Simulation summary

gaseous GaMe2(PH3)⁻ (singlet, in loosely held pieces, anion of: dimethyl(phosphine)gallium) was studied in ωB97X-D3(BJ), where its Hirshfeld charge on Ga equals -0.10 e.
Within GGA-PBEsol, indium-doped ZrO2 in the polar Pca2_1 phase, In on 6.25% of cation sites with compensating V_O on 1.56% of O sites ((111) film with εxx = εyy = -2% in the film plane, one Zr30In2O63 SQS supercell, all polar units switched together via the tetragonal phase) (remark: the same calculation in r2SCAN+rVV10 missed its lab check; real films switch at far lower fields) is found to have an intrinsic Ec from the steepest slope of the path (forward) of 6.9 MV/cm and an intrinsic coercive field from the maximum slope of the switching path, backward of 6.7 MV/cm.
Cl in an interstitial position in trimolybdenum silicide (Pm-3n, cubic) (ground-state site, Cl source: HCl, by-product: H2) was studied in PBEsol on rescaled r2SCAN geometries (remark: not checked against measurements), where its solution energy without ZPE correction equals 8.10 eV and its heat of solution with the ZPE correction calculated in r2SCAN equals 8.12 eV.
A Ga atom (bonded to 4 O at 1.79 to 1.92 Å) in amorphous Ga2O3 (a-Ga2O3) (no defects, quench #8) was studied in LAK on r2SCAN geometries (remark: such values missed their lab check; a learned potential made the glass), where its ⁷¹Ga quadrupolar coupling constant C_Q equals 14.7 MHz.
the reaction of BCl3 with (CH3)3CNH2 to form BCl2NHC(CH3)3 and HCl in the gas phase was studied in PBE0-D3(BJ)//ωB97X-D3(BJ) (remark: the same calculation in ωB97M-V missed its lab check on activation energies), where its enthalpic barrier at 298 K from infinitely separated reactants along the singlet reaction path equals -7.6 kJ mol⁻¹.
Within r²SCAN, an O atom (bonded to 4 Zn; 2.89 Å from the defect) at an O vacancy with one H 3.5 Å away (charge -1; as H on metal; the missing O was bonded to 1 In and 3 Zn; the metals nearest to the vacant site are In at 1.6 Å, Zn at 1.9 Å, Zn at 2.6 Å, Zn at 2.6 Å and Zn at 3.0 Å) in indium zinc oxide (amorphous, 1 In per 5 Zn) (remark: such values missed their lab check; a learned potential made the glass; metals trap two of the electrons, and in HSE06 such forms are almost never as stable as charge +1; includes a lasting rearrangement of the glass) is found to have a C_Q(¹⁷O) of -2.23 MHz and a ηQ of 0.21.
B on O's site in cubic La2O3 (Ia-3) was studied in HSE (remark: an unsure finite-size correction), where its ZPL energy for hole capture by the +4 charge state equals 2.54 eV, its reorganisation energy λ for hole capture by a centre of charge +4 equals 0.72 eV, its average vibrational quantum for hole capture by a center of charge +4 equals 50 meV, its Huang–Rhys factor S (lower bound, hole capture, q = +4) equals 14.5, its classical barrier ΔEb for non-radiative hole capture in the +4 charge state equals 1.16 eV and its peak photon energy emitted if hole capture by the +4 charge state is radiative equals 1.83 eV.
Within PBE0-D3(BJ)/SMD//B3LYP-D4 with no outer waters, the aqueous conversion of [Cu(NO3)3(H2O)2]⁻ (square pyramidal, doublet, ligand bound by 3 O) to [Cu(NO3)3(H2O)]⁻ (square pyramidal, doublet, ligand bound by 4 O) (balanced by liquid water; ligand, in any protonation state: nitrate) (remark: not checked against measurements) is found to have a ΔG°(25 °C) of -1.8 kJ mol⁻¹.
Within rev-vdW-DF2, Al(N(CH3)2)2 adsorbed on Al/Rh-terminated RhAl(110) precovered with 11.9 Al per nm² (1.01 nm² cell) is found to have a minimum Al-Al bond length between adsorbate and surface of 2.58 Å, a shortest N–Al bond length between adsorbate and surface of 2.08 Å, a d_Al–N of the adsorbed species of 1.92 Å and a d_C–N of the adsorbed species of 1.48 Å.
the gas-phase formation of Hf(CH3)4 and Al(CH3)2I from Hf(CH3)3I and Al(CH3)3 via ligand exchange was studied in PBE0-D3(BJ)//ωB97X-D3(BJ) (remark: not checked against measurements), where its ΔH_rxn at 298 K equals 36.9 kJ mol⁻¹.
Within DD-r2SCAN, a missing Te atom in zincblende cadmium(II) telluride (F-43m, cubic) (spin magnetic moments of 1 and 0 μB in charge states +1 and 0, respectively) (remark: one charge is never the lowest (negative U); such values missed their lab check) is found to have a Franck–Condon relaxation energy in charge state +1 after a vertical transition from charge state 0 of 0.66 eV and a Franck–Condon relaxation energy in charge state 0 after a vertical transition from charge state +1 of 1.24 eV.
Within r²SCAN, a Zn atom (neighbours O at 1.91, 1.94 and 2.03 Å; H at 1.64 Å; nearest metal Zn at 2.99 Å; 1.64 Å from the defect) at an O vacancy with one H 4.0 Å away (charge -1; as H on metal; the missing O was bonded to 2 Ga and 2 Zn; the metals nearest to the vacant site are Ga at 1.3 Å, Zn at 1.8 Å, Zn at 2.1 Å, Zn at 3.2 Å and Zn at 3.4 Å) in amorphous Ga-Zn oxide (Ga:Zn = 1:1) (remark: not checked against measurements; a learned potential made the glass; metals trap two of the electrons; without the cell's charged background, about 0.2 eV higher per unit of positive charge; with the core hole its sign may differ) is found to have an initial-state zinc 1s core-electron binding energy minus its mean value in the film without defects of -0.10 eV and an initial-state contribution to the Zn 1s binding energy shift, referenced to the same atom with no defect present of 0.45 eV.
Mg on Al's site next to S on N's site in wurtzite AlN (P63mc) (charge +1, spin 1/2, about Cs symmetry, nucleus: N with 4 Al at 1.87 to 1.90 Å, 2.92 Å from the atom with the most spin, mean of 2 alike) was studied in PBEsol on HSE06 geometries, where its ¹⁴N isotropic hyperfine coupling constant equals 0.80 MHz, its ¹⁴N anisotropic hyperfine constant b (A∥ = a + 2b) equals 2.56 MHz, its ¹⁴N quadrupole coupling constant e²qQ/h equals 0.13 MHz and its Voronoi spin population of the atom equals 0.048 electrons.
the reaction Ru(C6H6)(tmm)* → Ru(CH2C(CH)CH2)(C6H6)* + H* on Ru(0001) precovered with 7.5 NH per nm² (1.59 nm² cell, tmm: trimethylenemethane) was studied in harmonic transition-state theory on r2SCAN+rVV10//rev-vdW-DF2 (remark: the same calculation in rev-vdW-DF2 missed its lab check on clean surfaces' barriers; the layer has a lower arrangement that the search missed; any barrier to entering the layer is left out; may be too fast, as any rise to the separated fragments isn't counted), where its common logarithm of the reaction probability per surface collision from the gas phase at 300 °C, layer blocking not included equals 0.0.
NiI2 adsorbed on Ni/Si-terminated NiSi(010) (axes b < a < c) was studied in optB88-vdW//rev-vdW-DF2 (remark: the same calculation in rev-vdW-DF2 missed its lab check), where its E_ads (negative if bound) equals -4.32 eV and its formation energy w.r.t. Ni(s) + HI(g) + H2(g) equals -3.59 eV.
Within RPBE//rev-vdW-DF2, NH2NH adsorbed on Mo(110) already carrying 12.5 CO adsorbates per square nanometre (lateral cell area: 1.12 nm²) (remark: the same calculation in rev-vdW-DF2 missed its lab check on clean surfaces) is found to have a formation energy (reference species: NH3(g), H2(g)) of 2.01 eV and a ΔΔE_ads vs. clean surface (positive = weaker binding) of 1.45 eV.